Calculated properties

Compound; System; Functional; Remark; Result
benzotriazole adsorbed on amorphous SiO2 with 2.1 OSiMe3 and 2.1 OH per nm²; coverage 0.69 per nm², intact; HSE06-D3//r²SCAN+rVV10; "not checked against measurements; distant slab atoms move, so it may depend on the cell's size; one small patch, and a learned potential made the glass; the surface is metastable, as it has a lower form"; energy of adsorption, negative when adsorption is favorable -0.92 eV
Si(100)-(2×1) with one OH and one H on each dimer (OH all on the same side of the row) and adsorbed PCl3; coverage 0.85 × 10¹⁴ cm⁻², molecular state; rev-vdW-DF2//r²SCAN+rVV10; "not checked against measurements; at best metastable, as a reacted form is lower in r2SCAN+rVV10"; energy of adsorption, negative when adsorption is favorable -0.44 eV
AlCl3/fluorinated m-HfO2(-111) (18.3 F nm⁻²); coverage 0.76 × 10¹⁴ cm⁻², molecular state; RPA@PBEsol//r²SCAN+rVV10; "not checked against measurements; counts from the monomer, though the vapour can be largely dimers; the surface is metastable, as it has a lower form; a bond of the surface opens"; energy of adsorption, negative when adsorption is favorable -1.43 eV
pyridine adsorbed on amorphous Al2O3 with 7.2 F per nm²; coverage 0.90 per nm², intact; ωB97M-V//r²SCAN+rVV10; "not checked against measurements; one small patch, and a learned potential made the glass; the surface is metastable, as it has a lower form"; energy of adsorption, negative when adsorption is favorable -2.08 eV
Hf(OEt)4 adsorbed on Ru(0001), with a full layer of H in fcc hollows; coverage 0.63 × 10¹⁴ cm⁻², molecular state; vdW-DF2; "not checked against measurements; counts from the monomer, though the vapour can be largely dimers; at best metastable, as a reacted form is lower in r2SCAN+rVV10"; energy of adsorption, negative when adsorption is favorable -0.82 eV
HI on Mo(110) with 6.2 preadsorbed I atoms per nm²; cell cross-section 1.12 nm^2; rev-vdW-DF2; this method missed its lab check on clean surfaces; Ead (negative = bound) -0.31 eV